Computed values

KSnSbAs2 [R3m]
functional: hybrid DFT (HSE06)
atomic volume: 28.9 Å³ per atom

Te2TlY [R3m], element: Tl
functional: r²SCAN+rVV10, harmonic
frequency of the lowest-lying optic mode at the Brillouin-zone centre from r2SCAN with van der Waals interactions (negative when imaginary): 46 cm⁻¹
ω_max(Γ) (r2SCAN, no LO-TO splitting): 178 cm⁻¹
ω_min at cell-doubling q-points (r2SCAN, negative if imaginary): 29 cm⁻¹
frequency of the leading phonon instability in r²SCAN (negative, 0 if no mode is unstable): 0 cm⁻¹
ω_max (r2SCAN): 198 cm⁻¹
average phonon frequency ⟨ω⟩ calculated with r2SCAN: 89 cm⁻¹